Relaxed structures from a DFT study of the gas-phase protolysis Rh(MeCp)(chd) + CH3SH → Rh(CH3S)(chd) + MeCpH; MeCpH: 1-methylcyclopentadiene, chd: 1,3-cyclohexadiene

They can include metastable forms and fragments. Learned potentials proposed many of the starting structures.

A free molecule (7 C, 11 H, 1 Rh and 1 S atoms, singlet), relaxed in ωB97X-D3(BJ):
20
pbc="F F F"
Rh -0.066 0.704 -0.591
C 0.223 1.28 -2.951
H 0.546 2.27 -3.3
H 1.021 0.987 -2.172
H 0.357 0.528 -3.739
S -1.444 1.276 -2.261
C -0.056 1.077 1.444
H -0.137 2.109 1.797
C 1.214 0.522 1.081
H 2.13 1.114 1.146
C 1.139 -0.723 0.403
H 2.054 -1.065 -0.096
C 0.178 -1.82 0.823
H 0.657 -2.453 1.591
H 0.001 -2.471 -0.048
C -1.152 -1.23 1.33
H -1.298 -1.445 2.403
H -2.002 -1.685 0.802
C -1.191 0.275 1.119
H -2.172 0.749 1.217

The products' complex (13 C, 19 H, 1 Rh and 1 S atoms, singlet), relaxed in ωB97X-D3(BJ):
34
pbc="F F F"
Rh 0.028 0.441 0.039
C -1.626 -0.643 2.702
H -1.586 -0.785 3.796
H -2.536 -0.075 2.457
H -1.69 -1.637 2.234
C -0.394 0.056 2.218
C -0.27 1.434 1.943
H -1.06 2.183 2.019
C 1.071 1.661 1.458
H 1.48 2.618 1.132
C 1.727 0.405 1.447
H 2.767 0.279 1.142
C 1.004 -0.517 2.414
H 1.351 -0.4 3.461
C 0.114 1.889 -1.528
H 0.689 2.805 -1.375
C -1.233 1.773 -1.062
H -1.719 2.597 -0.533
C -1.787 0.465 -1.15
H -2.73 0.293 -0.621
C -1.573 -0.354 -2.41
H -2.281 0 -3.18
H -1.818 -1.403 -2.197
C -0.118 -0.244 -2.898
H 0.349 -1.238 -2.902
H -0.07 0.143 -3.931
C 0.691 0.674 -2
H 1.772 0.683 -2.175
C 1.803 -2.322 -0.551
H 2.163 -1.799 -1.45
H 2.469 -2.066 0.288
H 1.883 -3.406 -0.729
S 0.078 -1.933 -0.192
H 1.052 -1.577 2.134
